Calculated properties

- rutile stannic oxide (space group P4_2/mnm), indium incorporated on the tin sublattice complexed with nitrogen incorporated on the oxygen sublattice (InSn–NO), charge +3, spin 1/2, about C1 symmetry, nucleus: N with 2 O at 1.34 to 1.36 Å and 1 In at 2.29 Å, part of the defect and with the most spin: r2SCAN on HSE06 geometries ¹⁴N NQCC 4.93 MHz, site spin magnetisation (Voronoi-cell integration) 0.586 electrons
- fluorinated monoclinic ZrO2(-111) surface at a F coverage of 18.0 nm⁻², reaction Zr* + 4 F* + 4 CH3COOH(g) → Zr vacancy + Zr(CH3COO)4(g) + 4 HF(g) at a top Zr atom (originally bonded to 6 F; already out on the surface, 6.4 Å from its lattice site), after surface restructuring, in a cell of 1.33 nm²: r2SCAN+rVV10 (remark: this method missed its lab check on which materials etch; the surface has many rebuilt forms, and lower ones may exist; the surface is metastable, as it has a lower form) energy of the overall reaction per atom removed 2.90 eV
- AlN(0001) surface with three F atoms per four surface Al atoms, C atom (in C2H5; bonded to 3 H and C, and to Al of the surface) of reacted ZnEt2 (split into C2H5Zn (on F) and C2H5 (on Al)), θ = 1.00 nm⁻²: r2SCAN ΔSCF on r2SCAN+rVV10 geometries (remark: its lab check passed, but had no case like this; the slab has an unscreened polarization field; the slab's own field lowers the top's lines by roughly 0.55 eV against the substrate's; other products may be lower) EB(C 1s) (adsorbate-free surface E_vac = 0, calibrated to one experimental line) 290.83 eV
- InGaZnO4 quenched into the amorphous state at 270 K ps⁻¹, Ga atom (neighbours O at 1.91, 1.93, 2.05, 2.10 and 2.12 Å; H at 1.76 Å; nearest metal Ga at 2.99 Å; 1.76 Å from the defect) at an O vacancy with one H 3.6 Å away (charge -1; as H on metal; the missing O was bonded to 2 In and 1 Ga; the metals nearest to the vacant site are Zn at 1.5 Å, In at 1.9 Å, Zn at 2.1 Å, Zn at 2.6 Å and Ga at 3.0 Å): HSE06 on r2SCAN geometries (remark: such values missed their lab check; a learned potential made the glass; metals trap two of the electrons, and in HSE06 such forms are almost never as stable as charge +1; includes a lasting rearrangement of the glass) ⁷¹Ga quadrupole coupling C_Q (eQV_zz/h) 17.5 MHz, EFG asymmetry parameter η 0.50
- Si(100)-(2×1), with one OH and one H on each dimer, and every OH on the same side of the row, reaction O-H* + O-AlMe(OiPr)* → (O)2Al(OiPr)* + CH4 (later ligand exchange; following O-H* + AlMe2(OiPr) → O-AlMe(OiPr)* + CH4; the grafted Al is bonded to one O and one OH of the surface), 1.18 nm² cell: HSE06-D3(BJ)//r2SCAN+rVV10 with a CCSD(T) cluster correction (remark: r2SCAN+rVV10 missed its lab check on barriers) activation energy 1.00 eV, reverse activation energy (largest rise from a minimum to a saddle point) 1.51 eV
- unsupported 8-cation-layer (011) slab cleaved from ferroelectric o-HfO2 (Pca21), polarization along c, NH3 adsorbed on both sides, 1 per side per 37 Å² surface cell: one-shot HSE06 on r2SCAN+rVV10 orbitals and geometries (remark: not checked against measurements; the bare film is only metastable; it may have no barrier to the lower form; sensitive to the arrangement of H; only metastable) shift in bulk-based ionization potential from the bare-slab value (averaged over both surfaces) 0.31 eV
- perovskite SrHfO3 with 1 Bi and 1 K co-substituted on the Sr site in 8 formula units, 0 K clamped monodomain response, lowest-energy atomic arrangement found, zero-stress geometry in Pm, axes apc ≤ bpc ≤ cpc: LDA (remark: not checked against measurements; the cell is polar, so this may be a frozen ferroelectric's response) a-axis relative permittivity between −1 and +1 MV/cm 48.5, induced polarization P_ind (1 MV/cm, E ∥ a) 4.20 μC cm⁻², energy storage density at 1 MV/cm along the a axis 2.22 J/cm³
- interstitial O near the a-HfO2/a-Al2O3 interface, 0.1 Å into the amorphous Al2O3 layer from interface #2, charge-0 geometry bonded to 1 Al + 2 Hf + 1 O, charge--2 geometry bonded to 1 Al + 2 Hf: HSE06 (remark: one site in one model; this method missed its lab check) isotropic O-17 hyperfine coupling constant of the atom with the largest spin density, charge state -1 -75.5 MHz
- α-cristobalite SiO2(101) slab bearing 4.9 single silanols (≡Si-OH) per square nanometer of surface, band of the Si-O stretch of OH bonded to Si (mixed with the motion of the slab's own bonds; bend of OH bonded to Si; the higher in wavenumber of 2 such; one mode per cell) at the reacting site after the step O-HfI3* + H → O-HfI2* + HI (earlier: HfI4 binds at O-H and loses I as HI), lateral cell size 1.6 nm²: PBEsol (remark: the product may have lower forms) average bond length for the stretching mode 1.629 Å
- CoCl2(10-14) facet, reaction Co(dmae)* + Cl* → Co vacancy + CoCl(dmae)(g) (dmae = 2-dimethylaminoethoxide) at a top Co atom (originally bonded to 5 Cl), lateral cell area of 1.49 nm²: rev-vdW-DF2//r2SCAN+rVV10 (remark: not checked against measurements; its electronic state is in doubt) energy to desorb the etch product 2.43 eV
- monoclinic Ga2O3 (β phase, C2/m) with a substitutional Y density of 6.3×10²⁰/cm³ (1.67% of the Ga lattice sites), neutral dopants periodically arranged on sites with 6-fold oxygen coordination, undoped lattice constants from r2SCAN, SOC omitted: LAK on r2SCAN geometries (remark: not checked against measurements) impurity scattering potential for electrons (rms matrix element times cell volume) at q = 0.56 Å⁻¹ and 0.92 eV from the conduction band edge 27 eV Å³
- tetragonal titanium aluminum nitride (TiAlN2) (space group I4_1/amd), B bound to the N vacancy, boron with 3 Ti and 3 Al in its coordination shell: r2SCAN (remark: rough, from a coarse k-mesh) V_rel 4.5 Å^3
- cleavage of the Si–O bond in Si(OH)F2-OH by aqueous HF2⁻, 3 additional explicit H₂O, etchant at 1 mol L⁻¹, associative reaction path: DLPNO-CCSD(T)/CBS//B3LYP-D4 plus ωB97M-V/SMD solvation (remark: this method missed its lab check) G(reactant complex) − G(separated reactants) at 25 °C 2.9 kJ/mol, Gibbs free energy of the first intermediate (adduct) relative to the separated reactants at 25 °C -3.2 kJ/mol, Gibbs free energy of TS2 (2 H transfers) relative to the separated reactants at 25 °C 26.0 kJ/mol, ΔG(IM2) relative to isolated reactants (adduct, T = 25 °C) 13.7 kJ/mol, Int3 adduct free energy vs. free reactants (25 °C) 13.6 kJ/mol
- gaseous MgH(NiPr2), name: (diisopropylamido)hydridomagnesium: ωB97M-V//ωB97X-D3(BJ) (remark: not checked against measurements; the ion is at best metastable) EA_ad -0.09 eV, vertical detachment energy (VDE) of the anion 0.70 eV
- a-Ga-Zn-O (cation ratio Ga:Zn = 1:2), Ga atom (bonded to 4 O; to 5 O without the defect; 2.37 Å from the defect) at an O vacancy holding one H (charge +1; as H on metal; the missing O was bonded to 2 Ga and 1 Zn; nearest metals Ga at 2.1 Å, Zn at 2.3 Å, Ga at 2.4 Å, Ga at 3.0 Å and Zn at 3.2 Å): LAK on r2SCAN geometries (remark: such values missed their lab check; a learned potential made the glass; includes a lasting rearrangement of the glass) ⁷¹Ga quadrupole coupling C_Q (eQV_zz/h) 31.7 MHz
- α-AlF3 (11-20), reaction Al* + 3 F* + 3 H(Me2amd)(g) → Al vacancy + Al(Me2amd)3(g) + 3 HF(g) (Me2amd = N,N'-dimethylacetamidinate) at a top Al atom (originally bonded to 5 F), lateral cell area of 1.39 nm²: rev-vdW-DF2//r2SCAN+rVV10 (remark: r2SCAN+rVV10 missed its lab check on which materials etch) energy of the overall reaction per atom removed 4.45 eV
- disilicon dinitride oxide, knocked-on nitrogen atom, sinoite (c < b < a), bonded to 3 Si, 200-atom model, 0 K, kick ~3° from [010], 26° from aiming at a bonded neighbour, trajectory line 0.6 Å from the N atom 2.8 Å ahead: r2SCAN molecular dynamics (remark: this method missed its lab check in oxides; an atom ends near the limit at which its site counts as vacant) threshold displacement energy for Frenkel pair formation (not necessarily involving the struck atom) 26.0 eV
- elementary step Ir(hfac)* + O* → Ir* + CF3C(O)2CHC(CF3)O* on the Ir(100) surface, hfac: hexafluoroacetylacetonate: r2SCAN+rVV10//rev-vdW-DF2 (remark: this method puts whole depositions too far uphill) reaction energy E_rxn, non-interacting separate adsorbates 0.54 eV
- entrance-channel complex of the gas-phase InHCl2 + AlH3 → InH2Cl + AlH2Cl exchange reaction, multiplicity = 1: ωB97X-D3(BJ) ΔS with respect to the free reactants at 298 K and 1 bar -149.4 J/(mol K), additional inter-reactant In–Al bond distance 2.71 Å, Mayer bond order (MBO) of the additional In–Al bond linking the reactants 0.34, additional inter-reactant H–Al bond distance 1.77 Å, Mayer bond order (MBO) of the additional H–Al bond linking the reactants 0.51, Hirshfeld charge of the first reactant fragment -0.01 e
- cyclo[CCHCHCHCH] adsorbed on Mo/N-terminated β-Mo2N(001): optB88-vdW//rev-vdW-DF2 (remark: the same calculation in rev-vdW-DF2 missed its lab check) reaction energy of formation from gaseous CH4 and gaseous H2 4.17 eV
- 4H-silicon carbide, scandium incorporated on the silicon sublattice complexed with a missing carbon atom (ScSi–VC), lowest-energy configuration for each charge state: r2SCAN (remark: not checked against measurements) lowest eigenvalue of the elastic dipole tensor in charge state +1, with the Fermi level at the VBM (positive for lattice expansion) 0.7 eV, second-largest principal value of the elastic dipole tensor Pij at q = +1 with the Fermi level at the valence band edge (positive sign for expansion) 8.0 eV, largest principal value of the elastic dipole tensor in charge state +1 with the Fermi level at the VBM (positive for lattice expansion) 13.3 eV
- reaction CoCp2* + O* → Co(Cp)* + cyclo[CH(O)CHCHCHCH]* on Co(0001): optB88-vdW//rev-vdW-DF2 (remark: the same calculation in rev-vdW-DF2 missed its lab check; only an estimate, as no saddle converged) energy barrier measured from the isolated adsorbed reactants 1.33 eV
- single iridium adatom at the B-type step edge, with its triangular microfacet, on rhenium (0001): transition-state theory on PBEsol with r2SCAN+rVV10's prefactor (remark: the same calculation in r2SCAN+rVV10 missed its lab check on barriers; the prefactor is assumed, and may be tenfold off) push-out rate per path for descending the step at 25 °C 1100 s⁻¹, push-out rate per path for descending the step at 100 °C 84000 s⁻¹, push-out rate per path for descending the step at 250 °C 1.2e+07 s⁻¹, push-out rate per path for descending the step at 400 °C 1.9e+08 s⁻¹
- the gas-phase dissociation SiF3(hmds)⁺ → SiF2(hmds) + F⁺, hmds: bis(trimethylsilyl)amido: ωB97M-V//ωB97X-D3(BJ) (remark: not checked against measurements) E_diss at 0 K 15.50 eV
- zinc(II) oxide, copper incorporated on the zinc sublattice complexed with lithium incorporated on the zinc sublattice (CuZn–LiZn), charge -1, spin 1/2, about Cs symmetry, nucleus: O with 3 Zn at 1.95 to 1.96 Å and 1 Cu at 2.00 Å, 2.0 Å from the atom with the most spin: HSE06 ¹⁷O isotropic hyperfine coupling constant -1.24 MHz, anisotropic part b of the ¹⁷O hyperfine interaction (A∥ = a_iso + 2b) -3.49 MHz, site spin magnetisation (Voronoi-cell integration) 0.017 electrons, p-projected spin magnetization within the atom's PAW sphere 0.015 electrons
- clean Mo(110) surface, band of the C-H stretch of CH2 bonded to C and two Mo (the higher in wavenumber of 2 such; one mode per cell) at the reacting site after the step Et* → CH2=CH2* + H* (earlier: Et is adsorbed alone), lateral cell size 1.1 nm²: PBEsol (remark: such values missed their lab check in r2SCAN+rVV10; the product may have lower forms) harmonic vibrational frequency 3018 cm⁻¹
- Zr-doped Ru(10-11) (one substitutional Zr in the topmost layer): rev-vdW-DF2 vertical offset of Zr above the highest atoms of the clean substrate 0.40 Å, distance of Zr from the ideal lattice position 0.44 Å, nearest-neighbor Zr–Ru distance 2.65 Å, net charge on zirconium (Bader partitioning) 1.33 e, maximal displacement magnitude among host atoms 0.08 Å
- non-crystalline ZnSnO3, one H2O molecule: PBE0-D3(BJ) on r2SCAN+rVV10 geometries (remark: not checked against measurements; a learned potential made the glass; for the intact gas, which may also react with the glass; may be too low, as a cell with no path isn't counted) barrier to permeation (highest point of the easiest path through the glass, relative to the free gas, median from one cell) 2.61 eV
- a-In-Zn-O (cation ratio In:Zn = 5:1), Zn atom (neighbours O at 1.90, 1.92 and 1.95 Å; H at 1.74 Å; nearest metal In at 2.84 Å; 1.74 Å from the defect) at interstitial H (charge -1; as H on metal; nearest metals Zn at 1.7 Å, In at 2.2 Å, In at 2.4 Å, Zn at 3.1 Å and In at 3.1 Å): r2SCAN ΔSCF (remark: not checked against measurements; a learned potential made the glass; usually not the lowest form at this charge; includes a lasting rearrangement of the glass; without the cell's charged background, about 0.2 eV higher per unit of positive charge) ΔBE(Zn 2p) relative to the Zn mean in the defect-free film 0.03 eV
- pristine a-Al2O3 after substitution of S for 9.9 O/nm², reaction O(surface) + H2S(g) → S(surface) + H2O(g), lateral cell area of 1.11 nm²: rev-vdW-DF2//r2SCAN+rVV10 (remark: not checked against measurements; a rebuilt layer, which a real surface needn't reach; one patch of a glass that a learned potential made; the slab may be too thin) ΔEr averaged over coverage from 0 to this value 0.65 eV, ΔEr averaged over the coverage interval starting at 7.2 nm⁻² and ending at this coverage 0.75 eV
- amorphous Ga2O3 (a-Ga2O3), O atom (bonded to 3 Ga; 2.61 Å from the defect) at an O vacancy holding two H (charge +2; as one H on metal and a hydroxyl; the missing O was bonded to 3 Ga; nearest metals Ga at 1.7 Å, Ga at 2.1 Å, Ga at 2.9 Å, Ga at 3.3 Å and Ga at 3.4 Å): HSE06 on r2SCAN geometries (remark: such values missed their lab check; a learned potential made the glass) ¹⁷O quadrupole coupling constant (C_Q) 5.83 MHz
- AuAl2 (space group Fm-3m), Y migration by the vacancy mechanism, on Al's site, paired with a vacancy of Al: r2SCAN QTAIM charge of Y in the ground-state configuration 1.75 e, μ(Y) in the lowest-energy state 0 μB, relaxation volume in the lowest-energy state 10.6 Å^3, minimum Y-Au distance in the ground state 2.72 Å, minimum Y-Al distance in the ground state 3.18 Å